Calculated properties

At the r²SCAN ΔSCF on r²SCAN+rVV10 geometries level, a surface O atom (bonded to H and 5 Mg; donating 2 H bonds to O; level with the adsorbate-free surface's top heavy atom) beside reacted hexafluoroacetylacetone (enol) (split into C5HF6O2 (on Mg) and H (on O)) on pristine MgO(100) (at a coverage of 0.71/nm²) (remark: its lab check passed, but had no case like this; other products may be lower) shows a binding energy Eb of the oxygen 1s level with respect to the vacuum level of the surface without adsorbates (calibrated to one measured line) of 536.40 eV, an oxygen 1s core-electron binding energy shift (ΔCEBE) from the same level in the substrate of 2.53 eV, an initial-state contribution to the O 1s core-level shift relative to the substrate peak of 2.00 eV and an O 1s final-state shift vs. the substrate line of 0.53 eV.

According to HSE06 ΔSCF on r²SCAN+rVV10 geometries, a surface O atom (bonded to 2 Sn, and to Al of the adsorbate; 0.7 Å below the adsorbate-free surface's top heavy atom) beside the adsorbed product of the step O-H* + AlMe3 → O-AlMe2* + CH4 on hydroxylated SnO₂(110) surface of rutile carrying 4.7 terminal plus 4.7 bridging OH per nm² (at a coverage of 0.78/nm²) (remark: its lab check passed, but had no case like this; the product may have lower forms) has a binding energy Eb of the oxygen 1s level with respect to the vacuum level of the surface without adsorbates (calibrated to one measured line) of 536.21 eV and an oxygen 1s core-electron binding energy shift (ΔCEBE) from the same level in the substrate of 0.18 eV.

At the PBEsol ΔSCF on r²SCAN+rVV10 geometries level, a surface O atom (bonded to 3 Hf, and to Ti of the adsorbate; 2.7 Å below the adsorbate-free surface's top heavy atom) beside intact adsorbed Ti(OMe)4 on amorphous HfO2 with 6.7 OH per nm² (coverage 0.84 per nm²) (remark: its lab check passed, but had no case like this; one small patch, and a learned potential made the glass; a bond of the surface opens) shows a binding energy Eb of the oxygen 1s level with respect to the vacuum level of the surface without adsorbates (calibrated to one measured line) of 535.32 eV and an oxygen 1s core-electron binding energy shift (ΔCEBE) from the same level in the substrate of 0.81 eV.

According to HSE06 ΔSCF on r²SCAN+rVV10 geometries, a surface O atom (bonded to H and Al, and to Zr of the adsorbate; 0.5 Å below the adsorbate-free surface's top heavy atom) beside reacted ZrCp(NMe2)3 (turned into C11H24N3Zr (with H from the slab, on O)) on amorphous Al2O3 with 7.2 OH per nm² (coverage 0.45 per nm²) (remark: its lab check passed, but had no case like this; one small patch, and a learned potential made the glass; the surface is metastable, as it has a lower form; other products may be lower) has a binding energy Eb of the oxygen 1s level with respect to the vacuum level of the surface without adsorbates (calibrated to one measured line) of 537.11 eV and an oxygen 1s core-electron binding energy shift (ΔCEBE) from the same level in the substrate of 1.12 eV.

According to r²SCAN ΔSCF on r²SCAN+rVV10 geometries, an O atom (bonded to O, and to Ga and In of the surface) of intact adsorbed O2 on pristine In₀.₅Ga₀.₅As(110) (at a coverage of 0.69/nm²) (remark: its lab check passed, but had no case like this; the alloy is an ordered stand-in; a bond of the surface opens; less sure, as electrons probably drifted into a level that the hole pulls down) has a binding energy Eb of the oxygen 1s level with respect to the vacuum level of the surface without adsorbates (calibrated to one measured line) of 536.24 eV.

According to HSE06 ΔSCF on r²SCAN+rVV10 geometries, an O atom (in C5H7O2; bonded to C, and to In of the surface; one of 2 alike) of reacted acetylacetone (enol) (split into C5H7O2 (on In) and H (on O)) on fluorinated (111)-oriented bixbyite In₂O₃ surface with 3.4 μ-F per nm² (at a coverage of 0.56/nm²) (remark: its lab check passed, but had no case like this; other products may be lower) has a binding energy Eb of the oxygen 1s level with respect to the vacuum level of the surface without adsorbates (calibrated to one measured line) of 536.80 eV and an oxygen 1s core-electron binding energy shift (ΔCEBE) from the same level in the substrate of 1.43 eV.

At the HSE06 ΔSCF on r²SCAN+rVV10 geometries level, an O atom (bonded to C, and to Ga of the surface) of intact adsorbed HCOOH on bare GaN(10-10) (coverage 1.01 per nm²) (remark: its lab check passed, but had no case like this; at best metastable, as a reacted form is lower) shows a binding energy Eb of the oxygen 1s level with respect to the vacuum level of the surface without adsorbates (calibrated to one measured line) of 535.29 eV.

According to PBEsol ΔSCF on r²SCAN+rVV10 geometries, an O atom (bonded to H and C, and to Si of the surface; donating an H bond to O) of intact adsorbed hexafluoroacetylacetone (enol) on bare (0001)-oriented β-Si₃N₄ surface (at a coverage of 0.67/nm²) (remark: its lab check passed, but had no case like this; the surface is metastable, as it has a lower form; at best metastable, as a reacted form is lower) has a binding energy Eb of the oxygen 1s level with respect to the vacuum level of the surface without adsorbates (calibrated to one measured line) of 540.00 eV.

According to PBEsol ΔSCF on r²SCAN geometries, an O atom (bonded to 3 Hf at 2.10 to 2.45 Å and 1 La at 2.29 Å; bonded to the added La; 3.2 Å into the monoclinic HfO2(010) from the electrode's outer plane) at La on Ti's site (1.0 Å outside the electrode's outer plane) in a stack of monoclinic HfO2(010) between TiN(001) electrodes (remark: atoms' shifts narrowly missed their lab check; one small model of the interface; the stack has a lower, rebuilt form; includes a wider rearrangement of the stack; the oxide's binding energies are probably too high) has an O 1s core-electron binding energy (CEBE) from the Fermi level, with one-line calibration to experiment of 530.82 eV.

According to r²SCAN ΔSCF on r²SCAN+rVV10 geometries, a surface O atom (bonded to 3 Zn; 2.7 Å below the adsorbate-free surface's top heavy atom) beside intact adsorbed aniline on fluorinated wurtzite ZnO(10-10) (F coverage 11.9 nm⁻²) (at a coverage of 0.75/nm²) (remark: its lab check passed, but had no case like this; the surface is metastable, as it has a lower form; a bond of the surface opens) has a binding energy Eb of the oxygen 1s level with respect to the vacuum level of the surface without adsorbates (calibrated to one measured line) of 536.60 eV, an oxygen 1s core-electron binding energy shift (ΔCEBE) from the same level in the substrate of -0.57 eV, an initial-state contribution to the O 1s core-level shift relative to the substrate peak of -0.82 eV and an O 1s final-state shift vs. the substrate line of 0.25 eV.

At the HSE06 ΔSCF on r²SCAN+rVV10 geometries level, an O atom (in C2H3O2; bonded to C, and to C of the surface; one of 2 alike) of reacted acetic acid (split into C2H3O2 (on C) and H (on C)) on bare diamond(100), with symmetric dimers (2×1) (coverage 0.99 per nm²) (remark: other products may be lower) shows a binding energy Eb of the oxygen 1s level with respect to the vacuum level of the surface without adsorbates (calibrated to one measured line) of 537.53 eV.

According to r²SCAN ΔSCF on r²SCAN+rVV10 geometries, a surface O atom (bonded to H and Ga, and to Zr of the adsorbate; accepting an H bond from O; 0.5 Å below the adsorbate-free surface's top heavy atom) beside the adsorbed product of the step O-H* + ZrCp(NMe2)3 → O-Zr(C5H5)(NMe2)2* + HNMe2 on hydroxylated β-Ga2O3(010), with 5.8 terminal OH and 5.8 bridging OH per nm² (coverage 0.73 per nm²) (remark: its lab check passed, but had no case like this; the product may have lower forms) has a binding energy Eb of the oxygen 1s level with respect to the vacuum level of the surface without adsorbates (calibrated to one measured line) of 536.64 eV, an oxygen 1s core-electron binding energy shift (ΔCEBE) from the same level in the substrate of 0.90 eV, an initial-state contribution to the O 1s core-level shift relative to the substrate peak of 0.23 eV and an O 1s final-state shift vs. the substrate line of 0.67 eV.